Computed values

formula, space group, case, expt., method, heat of formation [eV atom⁻¹]
rubidium bismuth oxide (RbBiO2), C2/c, non-spin-polarized, -, DFT-r2SCAN, -1.47
ScRuZn2 intermetallic, Fm-3m, -, -, DFT-r2SCAN, -0.27
MnTiO2F2, I41md, -, -, r2SCAN+U, -3.10
Cs2AuO2I, Cmcm, -, -, DFT-r2SCAN, -1.11
TlHgSbTe3, R-3m, -, -, r2SCAN+rVV10, -0.17
hexagonal sodium antimonide, -, -, formation enthalpy -197.6 kJ/mol, r2SCAN+rVV10, -0.56
Y3Th3O4Te10, Amm2, non-spin-polarized, -, r2SCAN+rVV10, -2.11
Hg2NiWO6, P1, -, -, DFT-r2SCAN, -1.22